Simulation summary

Q: What does MACE-MPA-0 (machine-learned potential) give for Fe₂YSiP [I4mm]?
A: The elastic constant C44 is 95.63 GPa, the Poisson's ratio (Hill average) is 0.241, the longitudinal speed of sound in a polycrystal is 6.449 km/s, the transverse speed of sound in a polycrystal is 3.765 km/s and the elastic Debye temperature is 511.3 K.

Task: estimate the PET-MAD-S 1.6 (machine-learned potential) result for SnZrRa₂O₆ [Fm3̄m] (ε_biax = -1% in the (001) plane).
Answer: volume 15 Å³/atom

Q: What does PBEsol give for Au₃RhTa₄ [I4/mmm]?
A: The bulk modulus is 230 GPa.

Q: What does r2SCAN give for TiZrSr₂O₆ [C2/m] (ε_biax = +0.8% in the (001) plane)?
A: The longest distance from Sr to its first shell of neighbours is 2.672 Å and the strain normal to the (001) plane is -0.574 %.

Task: estimate the PET-OMat-S (machine-learned potential) result for Rh2Ni2AsP [P4mm].
Answer: energy of formation -0.5 eV/atom

Q: What does r2SCAN give for Zn₃HgS₃Se [P3m1]?
A: The mean electron mass is 0.14 m_e.

Q: What does PBEsol give for ThAgLiTl₂O₄ [Cm]?
A: The energy of formation is -1.7 eV/atom.

Q: What does HSE06 give for AlGa₂In₂P₅ [I4̄m2] (remark: doubtful: it includes the strain energy of another functional's geometry)?
A: The energy of formation is -0.5 eV/atom.